ZrSiO4 (I41/amd), F on O's site next to F on O's site
functional: HSE06 hybrid DFT
remark: the host may rearrange around F_O(-1)
binding energy (energy released on pairing) for Fermi level at the host's own trapped electron's level: -0.47 eV

diamond (carbon), P_C-As_C associate
functional: HSE06 hybrid DFT
binding energy (energy released on pairing) for As_C^+1 + P_C^0 -> (As_C–P_C)^+1: -1.16 eV

2H-molybdenum disulphide (P6_3/mmc), P_S-Nb_Mo associate
functional: HSE06 hybrid DFT
binding energy (energy released on pairing) for Fermi level at the valence band maximum: -0.10 eV
binding energy (energy released on pairing) for neutral pair from neutral constituents: -0.10 eV

α-aluminum oxide, Hf_Al-Cl_O associate
functional: r2SCAN meta-GGA
remark: Cl_O–Hf_Al(0) is lower with its parts further apart
binding energy (energy released on pairing) for Cl_O^+1 + Hf_Al^-1 -> (Cl_O–Hf_Al)^0: 0.76 eV